- RbHoTe4 (space group P4/nbm): r²SCAN+U shear modulus 18 GPa, E 44 GPa